{"compound": "Na2ZnBr4", "space_group": "Cmmm", "system": "+2% biaxial strain in the (001) plane", "method": "MGGAC", "remark": "doubtful", "hole mass (harmonic mean over directions) [m_e]": 1.307}
{"compound": "LuVAsO", "space_group": "Pmma", "method": "r²SCAN", "hole mass (harmonic mean over directions) [m_e]": 1.226, "largest spin moment on one atom [μB]": 2.087}
{"compound": "Cs2CAs2", "space_group": "I4/mmm", "method": "r²SCAN", "hole mass (harmonic mean over directions) [m_e]": 1.008, "median energy of the optical transitions [eV]": 2.967}
{"compound": "Ca3Sc3Si2TaO14", "space_group": "P321", "method": "r²SCAN", "remark": "doubtful", "hole mass (harmonic mean over directions) [m_e]": 3.997}